First-principles data

TaS4At [P-1] / r2SCAN+rVV10 / formation energy -0.60 eV/atom
CsV2Br8 [P-1] / r2SCAN+U+rVV10 / formation energy -1.08 eV/atom
SrCa5Ga6 [Cmmm] / r2SCAN meta-GGA / formation energy -0.46 eV/atom
CoIrTe6 [R-3] / r2SCAN meta-GGA / formation energy -0.12 eV/atom
Li3AlSb2 [Ibam] / r2SCAN meta-GGA / formation energy -0.57 eV/atom
MnPtPaO6 [C2/c] / r2SCAN meta-GGA / formation energy -2.14 eV/atom
Mg2HfPd3 [P4/mmm] / r2SCAN meta-GGA / formation energy -0.70 eV/atom
Sr3BiFe2O9 [P-3m1] / r2SCAN+U / formation energy -2.17 eV/atom
ScZr2NiIr2Al3 [Amm2] / r2SCAN meta-GGA / formation energy -0.90 eV/atom
KMg4Sb3 [P4/mmm] / r2SCAN+rVV10 / formation energy -0.58 eV/atom
Cs2KAg3As2 [R-3m] / r2SCAN+rVV10 / formation energy -0.38 eV/atom
CuCrHfS4 [Imma] / r2SCAN meta-GGA / formation energy -1.25 eV/atom
C4H12O3Si [P2_1/c] / r2SCAN+rVV10 / formation energy -0.42 eV/atom
C3H11IN2 [P2_1/c] / r2SCAN+rVV10 / formation energy -0.28 eV/atom
Zr3AlB4 [Pmmm] / r2SCAN meta-GGA / formation energy -0.86 eV/atom
LaGa2Al6 [P4/mmm] / r2SCAN meta-GGA / formation energy -0.25 eV/atom
PrRe4Si2 [Cmmm] / r2SCAN meta-GGA / formation energy -0.46 eV/atom
La2GeSe [P4/mmm] / r2SCAN+rVV10 / formation energy -1.69 eV/atom
Cr6GaSi [Pm-3] / r2SCAN meta-GGA / formation energy -0.04 eV/atom
CsNpTiTe5 [Pmma] / r2SCAN+rVV10 / formation energy -1.06 eV/atom
BaHf2CuAs4 [Cmcm] / r2SCAN meta-GGA / formation energy -0.96 eV/atom
KZnPuBr6 [P-31c] / r2SCAN+U / formation energy -1.64 eV/atom
moschelite (mercurous iodide) / r2SCAN+rVV10 / formation energy -0.29 eV/atom [measured: formation enthalpy -29 kcal/mol for Hg2I2, or -0.314 eV/atom (yellow form)]
Rb3BiPu2Se6 [C2/m] / r2SCAN+rVV10 / formation energy -1.52 eV/atom
RbMnNpBr6 [P-31c] / r2SCAN+U / formation energy -1.73 eV/atom
La5Cu4AuAl15 [I4mm] / r2SCAN meta-GGA / formation energy -0.55 eV/atom
Sc4BiSb2 [I-42d] / r2SCAN meta-GGA / formation energy -0.93 eV/atom
K2TlYF6 [R3] / r2SCAN meta-GGA / formation energy -3.33 eV/atom
Y2NiRh4As3 [P-4m2] / r2SCAN meta-GGA / formation energy -0.90 eV/atom
Mg4MoPt15 [P4/mmm] / r2SCAN meta-GGA / formation energy -0.57 eV/atom
Ti4CuAu3 [P4mm] / r2SCAN meta-GGA / formation energy -0.38 eV/atom
Ba3Pd2Au3 [Cmcm] / r2SCAN meta-GGA / formation energy -0.73 eV/atom